First-principles data

According to HSE, the S–Zn complex (SSi–ZnSi) in diamond cubic Si in Fd-3m (charge +1, spin 1/2, about Cs symmetry, nucleus: Si with 3 Si at 2.32 to 2.36 Å and 1 Zn at 2.41 Å, with the most spin, mean of 2 alike) (remark: probably depends on the cell's size; the isotropic part lacks core polarization) has a ²⁹Si Fermi contact term of -54.7 MHz and an A_dip(²⁹Si) (A∥ = A_iso + 2A_dip) of -21.5 MHz.
According to HSE, a Si dangling bond with N_3 back-bonding and an added H, near the Si₃N₄/GaN interface on the polar faces (5.1 Å into the amorphous Si3N4 from interface 2, the N face, (000-1), of GaN against Si3N4) (remark: one site in one model; a lower structure may be missing; a form with H as a separate proton is probably lower; not checked against measurements) has an E_b,H (positive if bound) w.r.t. interstitial H 1.8 Å into amorphous Si₃N₄ at E_F = E_V(GaN) of -3.41 eV.
According to TASK, Si on Al's site near the interface of Al2O3 on Si(001) (3.6 Å into the amorphous Al2O3 from interface 2, the lower (001) face of Si against Al2O3, at a site bonded to 4 O) (remark: one site in one model; shallow levels aren't counted; includes a wider rearrangement of the stack) has a charge state of lowest formation energy over the whole Si band gap of 1 e.
At the GGA-PBEsol level, Mg/V co-substituted wurtzite AlN with cation-site fractions of 25% Mg and 12.5% V (stress-free, one quasi-random Al30Mg12V6N48 cell, uniform polarization reversal through the layered hexagonal structure) (remark: the same calculation in r2SCAN+rVV10 missed its lab check; real films switch at far lower fields) shows an E_c (intrinsic, max. path slope, forward) of 12.4 MV/cm and an E_c (intrinsic, max. path slope, backward) of 12.5 MV/cm.
At the DD-r²SCAN level, the vacancy–H complex (Vac_Si–Hᵢ) in quartz (SiO₂) in P3₂21 (net spin 1 μB at charge 0 and 0 μB at charge -1, in a metastable form at charge 0 and -1) (remark: such values missed their lab check) shows an emission FWHM at 0 K for electron capture in charge state 0 of 0.67 eV and a 0 K emission peak width (FWHM) for capture of a VBM hole by the -1 charge state of 0.73 eV.
According to HSE, Rh incorporated on the Al sublattice (RhAl) in YAG (Y₃Al₅O₁₂) in Ia-3d (on the 16a site with 6 O neighbours at a mean 1.92 Å) has a maximum stable charge state, q_max of 2 e and a lowest stable defect charge state of -2 e.
At the GGA-PBEsol level, Ag at the coincidence-site interface formed by joining Cu(111) to Mo(110) (one solute atom per 1.11 nm², matched at 10:8 surface cells, rotated by 5.3°, Mo strained by 0.3% and -1.7%) (remark: the same calculation in r2SCAN missed its lab check; an idealized interface, with no sites tried inside the Mo; the conductor would break within itself first) shows a Rice-Wang embrittlement energy per solute atom, signed negative for embrittlers and positive for cohesion enhancers, solute ending up on the Mo fracture surface of -0.34 eV.
According to r²SCAN+rVV10 + harmonic transition-state theory on rescaled r²SCAN geometries and vibrations, S interstitial migration in Ta₂N in P-31m (at rest S takes a site of N and pushes that atom out, in the fastest direction, within the (001) plane, under 1 bar each of H2S and H2, as if the solution stayed dilute and no compound formed) (remark: not checked against measurements; the lowest interstitial has a host atom off its site, which may take a high barrier to reach; in the undisturbed crystal it would dissolve less, bind to vacancies more strongly and perhaps move faster; one saddle of the network is mostly a move of host atoms, with an assumed prefactor; reaching this path from the most stable site may cost more) has a log10 permeability in atoms/(m·s) at 100 °C of -41.3, a log10 permeability in atoms/(m·s) at 400 °C of -14.2 and a log10 permeability in atoms/(m·s) at 800 °C of -1.6.
According to r²SCAN on r²SCAN+rVV10 geometries, intact adsorbed InMe3 on distorted form of the adsorbate-free c-TaN(100) surface (coverage 0.65 per nm²) (remark: the thin slab distorts; the surface is metastable, as it has a lower form; at best metastable, as a reacted form is lower) has a work function with the adsorbate present of 3.07 eV.
At the PW6B95-D3(BJ)//ωB97X-D3(BJ) level, the product complex of the gas-phase reaction Hf(N(CH3)2)4 + C6H5OH → Hf(OC6H5)(N(CH3)2)3 + HN(CH3)2 (singlet; second reactant: a molecular model of a phenolic hydroxyl; surface modeled: an oxidised carbon mask, or a resist) (remark: not checked against measurements) shows a ΔH(298 K) relative to separated reactants of -151.6 kJ mol⁻¹.
According to rev-vdW-DF2, CH₃O on EtCp-precovered Ru(10-15) (1.8 EtCp/nm²) (1.69 nm² cell) (remark: this method missed its lab check on clean surfaces) has an E_f [CH₄(g)/H₂O(g)/H₂(g) reference] of 0.06 eV.
At the PBE0-D3(BJ) on r²SCAN+rVV10 geometries level, one Kr atom in amorphous GeSe₂ network (at one cell's lowest site, centred 3.64 Å from the nearest atom of the undisturbed glass, closest contact Kr to Se 3.75 Å) (remark: not checked against measurements; a learned potential made the glass) shows a binding energy of the dissolved species in the host (free gas as zero, negative if bound) of -0.30 eV.
According to ωB97X-D3(BJ), gaseous Al(CH3C(O)O)F2 has a molecular dipole moment of 4.82 D.
At the HSE level, the Ti–vacancy complex (TiHf–VO) in monoclinic HfO₂ (on the O site with 4 Hf neighbours at a mean 2.20 Å, net spin 1 μB at charge -1 and 2 μB at charge -2) shows a (−1/−2) double acceptor level above the valence band of 5.20 eV and a (−1/−2) double acceptor level below the conduction band of 0.52 eV.
According to rev-vdW-DF2, the reaction CO* → C* + O* on Si-terminated tetragonal WSi2(112) precovered with 14.5 Si per nm² (1.24 nm² cell) (remark: the surface itself rearranges; the search may have missed a lower arrangement of the layer) has a d_TS(C-O), breaking bond of 1.64 Å, a ν_imag of the transition state (magnitude, slab frozen) of 88 cm⁻¹, a Q_ads^TS (Bader, net) of -2.84 e and a zero-point energy correction to the forward activation energy of -0.03 eV.
At the harmonic transition-state theory on optB88-vdW//rev-vdW-DF2 level, the reaction SiCl3* → SiCl2* + Cl* on Si-terminated HfSi(210) (axes b < c < a) (remark: the same calculation in rev-vdW-DF2 missed its lab check on barriers) shows a decadic logarithm of the forward rate coefficient in s⁻¹ at 200 °C of 12.1, a decadic logarithm of the forward rate coefficient in s⁻¹ at 300 °C of 12.2, a decadic logarithm of the forward rate coefficient in s⁻¹ at 400 °C of 12.3 and a log10 k_b (s⁻¹ per site, unit coverages) at 300 °C of 8.7.